DFT results

Nb7Fe6 (R-3m) by PBEsol -> magnetization M 0.45 μB/atom
Mo3ReS8 (P-6m2) by PBE+D3(BJ) -> magnetization M 0.02 μB/atom
Fe4Co3Ni (I4/mmm), (100) in-plane biaxial strain of +2.4% by PBEsol -> magnetization M 2.17 μB/atom
SrLa2NiO5 (I4/mcm) by r2SCAN -> magnetization M 0.22 μB/atom
Sr2CaRu3O9 (P4/mmm) by PBEsol -> magnetization M 0.33 μB/atom
Pb2TiRuO6 (Pmm2), (001) in-plane biaxial strain of +1.6% by vdW-DF-cx -> magnetization M 0.04 μB/atom
WMo2ReS8 (P3m1), (0001) in-plane biaxial strain of +1.2% by PBE+D3(BJ) -> magnetization M 0.04 μB/atom
TmHg (Pm-3m) by r2SCAN -> magnetization M 0.78 μB/atom